RuGaO4 (space group Cmmm) (gap: HSE06, wavelength: 332, period: 134, width: 40, height: 201) was studied in Meep, on r2SCAN, where its ER of the wire-grid polarizer (WGP) at 332 nm equals 12.1 dB and its wire-grid transmittance T at λ = 332 nm equals 59 %.